The band of the Si-O stretch of OH bonded to Si (2 modes per cell) at the reacting site before the step O-H* + HfCl4 → O-HfCl3* + HCl on Si(100)-(2×1), with one OH and one H on each dimer, and every OH on the same side of the row (1.2 nm² cell) was studied in r2SCAN+rVV10, where its harmonic vibrational frequency of the band's lowest mode equals 802 1/cm and its harmonic frequency ω of the band's highest-frequency mode equals 816 1/cm.
The band of the bend of GeH bonded to three Ge (6 modes per cell) at the reacting site before the step Ge-H* + MoO2Cl2 → Ge-MoO2Cl* + HCl on hydrogen-terminated germanium (100)-(2×1) with one hydrogen atom at each end of every dimer (1.3 nm² cell) was studied in r2SCAN+rVV10, where its harmonic vibrational frequency of the band's lowest mode equals 549 1/cm and its harmonic frequency ω of the band's highest-frequency mode equals 559 1/cm.